| formula | space group | case | functional | remark | result |
|---|---|---|---|---|---|
| KCoMnAs2 | I-4m2 | - | PET-OMat-S (machine-learned potential) | - | volume 20.7 Å³/atom |
| zinc-blende gallium(III) antimonide | F-43m | - | PET-OMAD-S (machine-learned potential) | - | volume 28.5 Å³/atom |
| MoSTe | Cm | sheet, 1-layer slab | DFT-LDA | doubtful | ionization energy 5.54 eV |
| ordered ZnS0.75Se0.25 | Pm | Ga dopant on a Zn site (Ga_{Zn}) (site 3 of 4), Ga doping level: 25% | DFT (PBE) | - | lattice constant a 6.357 Å; lattice constant b 4.009 Å; lattice constant c 6.955 Å; mean distance from the doped site to its 4 nearest neighbours 2.519 Å; change in volume per atom 5.377 % |